r²SCAN+D3(BJ) gives a nanosheet of TaCoTe2 [P2_1/c, No. 14] (number of layers: 1) a ΔEf of -0.21 eV/atom.
WC predicts that Pd2GaS3 [Cm, No. 8] (remark: doubtful: it includes the strain energy of another functional's geometry) has a ΔEf of -0.44 eV/atom.
HSE predicts that PdCuIn4 [I422, No. 97] (remark: doubtful: it includes the strain energy of another functional's geometry) has a ΔEf of -0.30 eV/atom.
PET-OMAD-S (machine-learned potential) predicts that Sc2PtPdGa4 [Amm2] has a ΔEf of -0.85 eV/atom.
r²SCAN gives CdGa4Bi4S [R3m, No. 160] a ΔEf of -0.16 eV/atom.
r²SCAN predicts that Al3B2As5 [Imm2] has a ΔEf of -0.26 eV/atom.
PET-MAD-S 1.6 (machine-learned potential) predicts that LaY5As3P3 [Cm, No. 8] has a ΔEf of -1.84 eV/atom.
PET-OMat-S+D3(BJ) (machine-learned potential) predicts that RbKGe2H6 [Pm] has a ΔEf of -0.18 eV/atom.